{"formula": "one Ag adatom at the triangular-microfaceted B step of the Ti(0001) surface", "xc": "PBEsol", "closest Ti contact distance at the base of the step [angstrom]": 2.72, "absolute Hirshfeld spin moment at the foot of the step [μ_B]": 0.00}
{"formula": "one Ag adatom at the triangular-microfaceted B step of the Al(111) surface", "xc": "transition-state theory on RPBE with r2SCAN+rVV10's prefactor", "remark": "the same calculation in r2SCAN+rVV10 missed its lab check on barriers; the prefactor is assumed, and may be tenfold off", "single-path rate of adatom descent at the step via atomic exchange at 25 °C [s⁻¹]": 1.3e+10, "single-path rate of adatom descent at the step via atomic exchange at 100 °C [s⁻¹]": 3.3e+10}
{"formula": "O vacancy with added S near the amorphous Al2O3/amorphous InGaZnO4 interface", "case": "2.4 Å into the amorphous InGaZnO4 from interface 1", "xc": "HISS", "remark": "one site in one model; a metastable level in HSE06; the passivant doesn't stay bonded at the defect; includes a wider rearrangement of the stack; the same calculation in HSE06 missed its lab check", "E(+5/+4) − EV, with EV of amorphous InGaZnO4 [eV]": 2.36}
{"formula": "isolated Cd atom on defective free-standing ML 1T-HfSe2 (one V_Se, upper Se sublayer)", "case": "where it lands from above, in a periodic sheet of 47 atoms", "xc": "r2SCAN+rVV10", "HOMO energy relative to the vacuum level on the atom's side [eV]": -4.78, "LUMO energy relative to the vacuum level on the atom's side [eV]": -4.67}
{"formula": "amorphous In-Ga oxide (In:Ga = 1:5)", "case": "O atom (bonded to 1 In and 2 Ga; 2.14 Å from the defect) at interstitial H (charge -1; as a hydroxyl; nearest metals Ga at 2.2 Å, Ga at 2.3 Å, Ga at 2.3 Å, Ga at 2.6 Å and Ga at 2.7 Å)", "xc": "HSE06 on r2SCAN geometries", "remark": "such values missed their lab check; a learned potential made the glass; metals trap two of the electrons, and in HSE06 such forms are almost never as stable as charge +1; includes a lasting rearrangement of the glass", "¹⁷O quadrupolar coupling constant C_Q [MHz]": 6.43}
{"formula": "amorphous In-Zn oxide (In:Zn = 5:1)", "case": "O atom (bonded to 4 In; 3.71 Å from the defect) at an O vacancy holding two H (charge +2; as one H on metal and a hydroxyl; the missing O was bonded to 2 In and 1 Zn; nearest metals Zn at 1.8 Å, In at 2.2 Å, In at 2.5 Å, In at 3.4 Å and In at 3.4 Å)", "xc": "r2SCAN", "remark": "not checked against measurements; a learned potential made the glass; without the cell's charged background, about 0.2 eV higher per unit of positive charge; with the core hole its sign may differ", "initial-state O 1s core-level binding energy shift relative to the O average in the defect-free film [eV]": 0.11, "initial-state O 1s core-level binding energy shift relative to the same atom in the defect-free structure [eV]": 0.45}
{"formula": "amorphous In-Zn oxide (In:Zn = 1:3)", "case": "O atom (bonded to 2 In and 2 Zn; to 1 In and 3 Zn without the defect; 2.99 Å from the defect) at interstitial H (charge +1; as a hydroxyl; nearest metals Zn at 2.3 Å, Zn at 2.5 Å, In at 2.6 Å, In at 2.9 Å and Zn at 2.9 Å)", "xc": "HSE06 on r2SCAN geometries", "remark": "such values missed their lab check; a learned potential made the glass; includes a lasting rearrangement of the glass", "¹⁷O quadrupolar coupling constant C_Q [MHz]": -1.67}
{"formula": "amorphous indium gallium oxide with an atomic In:Ga ratio of 2:1", "case": "O atom (bonded to 3 In and 1 Ga; 2.53 Å from the defect) at interstitial H (charge +1; as a hydroxyl; nearest metals In at 2.3 Å, In at 2.6 Å, In at 2.7 Å, In at 2.7 Å and Ga at 3.0 Å)", "xc": "r2SCAN", "remark": "not checked against measurements; a learned potential made the glass; without the cell's charged background, about 0.2 eV higher per unit of positive charge; with the core hole its sign may differ", "initial-state O 1s core-level binding energy shift relative to the O average in the defect-free film [eV]": 0.47, "initial-state O 1s core-level binding energy shift relative to the same atom in the defect-free structure [eV]": 0.08}
{"formula": "Zn at the Σ11 (113) symmetric tilt grain boundary about [1-10] in bcc Mo", "case": "substituting for Mo 1.5 Å from the boundary plane, one solute atom per 0.99 nm²", "xc": "r2SCAN", "remark": "this method missed its lab check", "segregation energy relative to a substitutional site in bulk Mo (negative = favorable segregation) [eV]": -0.46}
{"formula": "Zr(NMe2)4 adsorbed on hydroxylated β-Ga2O3(010), with 5.8 terminal OH and 5.8 bridging OH per nm²", "case": "coverage 0.73 per nm², intact", "xc": "ωB97M-V//r2SCAN+rVV10", "remark": "not checked against measurements; at best metastable, as a reacted form is lower in r2SCAN+rVV10", "adsorption energy E_ads (negative = exothermic) [eV]": -1.97}
{"formula": "amorphous mixed oxide of indium, gallium and zinc in the atomic proportions 5:1:3", "case": "O atom (neighbours Ga at 1.79 Å (which has 4 O), Zn at 1.94 Å (4 O), In at 2.23 Å (4 O); 3.48 Å from the defect) at an O vacancy holding one H (charge -1; as H on metal; the missing O was bonded to 2 In, 1 Ga and 1 Zn; nearest metals Ga at 1.8 Å, In at 2.1 Å, In at 2.2 Å, Zn at 2.2 Å and In at 3.5 Å)", "xc": "HSE06 on r2SCAN geometries", "remark": "such values missed their lab check; a learned potential made the glass; it may ionize in a larger cell; metals trap two of the electrons, and in HSE06 such forms are almost never as stable as charge +1", "¹⁷O quadrupolar coupling constant C_Q [MHz]": 4.87, "asymmetry parameter η of the electric field gradient tensor": 0.71}
{"formula": "ferroelectric orthorhombic HfO2", "case": "complex of F incorporated on the O sublattice and H at an interstitial site, charge -2, at a 3-fold site of O, C1 symmetry, local vibrational mode: the 3rd highest of 3", "xc": "PBEsol at r2SCAN's lattice", "ω_harm (96-site cell, 1 k-point) [cm⁻¹]": 834}
{"formula": "OSG network (SiCOH) of composition Si30C10O55H30 with a third as many CH3 groups as silicon atoms", "case": "reaction Si-CH3 + CH3OH → Si-OCH3 + CH4 of one molecule with one Si-CH3 bond, at one 1.84 Å bond picked for a low transition state, with the attacked Si bonded to 3 O and 1 C, and the leaving C to 3 H and 1 Si at angles of 110°, 111° and 112° to the bond, with the molecule beside it, before it reacts", "xc": "r2SCAN+rVV10", "remark": "the glass is a bond-switching model", "partial charge of the attacked silicon from Bader analysis [e]": 3.15, "Bader charge on the leaving C atom [e]": -0.82, "Bader charge of the oxygen from the molecule [e]": -1.19, "Bader charge on the transferred H atom [e]": 0.63}
{"formula": "wurtzite AlN", "sg": "P63mc", "case": "C on N's site next to Hf on Al's site, charge -1, spin 1/2, about Cs symmetry, nucleus: C with 3 Al at 1.90 to 1.91 Å and 1 Hf at 2.05 Å, part of the defect, 2.05 Å from the atom with the most spin", "xc": "PBEsol on HSE06 geometries", "∫(ρ↑ − ρ↓) dV over the atom's Voronoi cell [electrons]": 0.017}
{"formula": "amorphous indium zinc oxide with an atomic In:Zn ratio of 1:1", "case": "O atom (neighbours Zn at 1.99 Å (which has 4 O), Zn at 2.05 Å (4 O), Zn at 2.06 Å (4 O), In at 2.26 Å (5 O)), defect-free, quenched sample 6, 1 eV broadening, energy scale calibrated to ZnO's measured peak", "xc": "LAK with a full core hole on r2SCAN geometries", "remark": "such values missed their lab check; a learned potential made the glass", "O K-edge onset energy (σ = 0.25 Mb) [eV]": 531.37, "intensity-weighted mean energy of the O K-edge absorption (528–548 eV) [eV]": 538.26, "X-ray absorption peak energy Ep (O K edge, 1st of 3 peaks) [eV]": 533.6, "energy position of oxygen K-edge XANES peak 2 of 3 [eV]": 535.4, "O K-edge XANES peak position (peak 3 of 3) [eV]": 539.9}
{"formula": "Mg-doped wurtzite ZnS with Mg on 25% of cation sites", "case": "stress-free, one quasi-random Zn36Mg12S48 cell, uniform polarization reversal through the layered hexagonal structure", "xc": "PBEsol", "remark": "not checked against measurements", "polarization switching barrier [meV per formula unit]": 261.5, "energy difference between the reversed and initial states at fixed dopant positions [meV per formula unit]": 0.2}
{"formula": "zinc-blende ZnS", "sg": "F-43m", "case": "Ge on Zn's site, charge 0", "xc": "r2SCAN", "remark": "such values missed their lab check, which had only other elements", "initial-state S 2p core-level binding energy shift relative to the pristine crystal, averaged over 3 atoms at 2.6 Å from the defect center (lower value of 2 inequivalent site types at that distance) [eV]": -0.14, "initial-state S 2p core-level binding energy shift relative to the pristine crystal for an atom 2.6 Å from the defect center (higher value of 2 inequivalent site types at that distance) [eV]": -0.09, "average change in zinc 2p binding energy from its perfect-crystal value for 11 atoms 3.9 Å from the defect center (initial-state approximation) [eV]": 0.01, "average change in sulfur 2p binding energy from its perfect-crystal value for 4 atoms 4.5 Å from the defect center (initial-state approximation) [eV]": 0.03}
{"formula": "solute Ni at the coherent Rh(111)/Ru(0001) heterointerface", "case": "one solute atom per 0.75 nm², matched at 1:1 surface cells, rotated by 0°, Ru strained by -0.6% and -0.6%", "xc": "r2SCAN", "remark": "this method missed its lab check; an idealized interface, with no sites tried inside the Ru; the host has moments that may be an artifact; the conductor would break within itself first", "Rice-Wang strengthening energy per solute atom (positive = strengthening, negative = embrittling), solute remaining on the Rh surface [eV]": -0.21, "work of separation with solute minus that without, per area (solute on the Rh side of the fracture) [J m-2]": -0.04}
{"formula": "reactant-side complex in the gas-phase protolytic ligand exchange AlH(CH3)2 + (CH3)2NNH2 → Al(CH3N(CH3)NH)(CH3)2 + H2", "case": "singlet", "xc": "ωB97X-D3(BJ)", "Al-H internuclear distance for the bond broken in going from reactants to products [angstrom]": 1.62, "Al-H MBO (bond broken on reaction)": 0.91, "H-N internuclear distance for the bond broken in going from reactants to products [angstrom]": 1.02, "H-N MBO (bond broken on reaction)": 0.97, "Al–N separation for the bond created by the reaction [angstrom]": 2.08, "Al-N Mayer bond order (bond formed by the reaction)": 0.46}
{"formula": "gaseous SiCl3(NHMe)", "case": "name: trichloro(methylamino)silane", "xc": "binary-encounter-Bethe (BEB) theory on G0W0 levels//ωB97X-D3(BJ)", "remark": "not checked against measurements", "ionization rate constant Kiz for Maxwellian electrons at Te = 2 eV [m³/s]": 3e-16, "ionization rate constant Kiz for Maxwellian electrons at Te = 3 eV [m³/s]": 2.9e-15, "ionization rate constant Kiz for Maxwellian electrons at Te = 5 eV [m³/s]": 2.2e-14, "ionization rate constant Kiz for Maxwellian electrons at Te = 10 eV [m³/s]": 1.2e-13}
{"formula": "cubic Y2O3", "sg": "Ia-3", "case": "complex of a native O interstitial and a native O interstitial, charge -2, C1 symmetry, atom: the defect's O nearest to Y, with 4 Y and 6 O as neighbours", "xc": "r2SCAN", "Einstein frequency along the stiffest axis (all other atoms fixed) [cm⁻¹]": 530, "Einstein-oscillator wavenumber ν̃_E for one atom vibrating along its second-stiffest axis in an otherwise rigid lattice [cm⁻¹]": 505, "single-atom vibrational frequency in the softest direction with all other atoms frozen [cm⁻¹]": 450}
{"formula": "Al2O3/GaN(0001) interface with a nearby oxygen vacancy", "case": "2.7 Å into the amorphous Al2O3 from interface 1, the Ga face, (0001), of GaN against Al2O3", "xc": "HISS", "remark": "one site in one model; shallow levels aren't counted; includes a wider rearrangement of the stack; a nearby site is lower; a lower state of another sort isn't counted; a lower structure may be missing", "stable charge state q at EF = EV (GaN) [e]": 2, "equilibrium charge state with EF at the conduction band edge of GaN [e]": 0.00}
{"formula": "Cu_3 on fully CH3-terminated Si(111) (one CH3 on each top Si atom)", "xc": "r2SCAN+rVV10", "remark": "this method missed its lab check; reactions weren't searched for, so a lower one may exist", "ΔE (surface-bond-breaking vs lowest-energy intact configuration) [eV]": -0.18}
{"formula": "the reaction SiHOC(CH3)(CHC(CH3)(O))* → SiOC(CH3)(CHC(CH3)(O))* + H* on Sc/Si-terminated ScSi(010) (axes c < a < b)", "xc": "r2SCAN+rVV10//rev-vdW-DF2", "remark": "not checked against measurements", "reaction energy for separately adsorbed reactants and products [eV]": 0.05}